Calculated properties

At the HSE06 level, a neutral Co-on-Al antisite (9-fold site) in CoAl5 in I4/mcm (24-atom cell) shows a DOS within ~0.4 eV of E_F of 0.287 states/eV per atom.
At the PBEsol level, the (100) CeKSe₄ surface in P4/nbm (12.5 Å film) shows a degree of spin polarisation around E_F of 87.65 % and a largest atomic spin magnetic moment of 0.780 μ_B.